Simulation summary

Within PET-OMat-S (machine-learned potential), ZrNb3Si2Ge2 (Pmm2) (remark: doubtful: it relaxed to a cell whose proportions differ from the given one's by over 8%) is found to have a Hill shear modulus of 48.49 GPa and a VRH-averaged elastic modulus E of 130.5 GPa.